CeMoO3 [R3c, #161] | r2SCAN+U | highest magnetic moment on any atom 1.66 μ_B | magnetic polarization J 0.00 T | FM stabilisation energy against the most favourable competing order -48 meV per magnetic atom
CoScF6 [P2_1/c, #14] | r2SCAN+U | volumetric mass density 3.36 g/cc
layered hexagonal MgMoN2 | the RPA on formation and cohesion (on PBEsol's orbitals) | RPA formation energy -0.94 eV atom⁻¹ | E_coh (RPA) 5.29 eV atom⁻¹
YZnPb [P6_3mc, #186] | DFT (r2SCAN) | volumetric mass density 8.50 g/cc | E_coh 3.22 eV atom⁻¹ | density of states at the Fermi energy 0.524 per eV per atom